{"formula": "FeTeS", "sg": "Pmn2_1, #31", "xc": "HSE", "theoretical Eg^dir [eV]": 1.446}
{"formula": "MgHgZnS3", "sg": "P3m1, #156", "xc": "GGA-PBEsol", "theoretical Eg^dir [eV]": 0.898}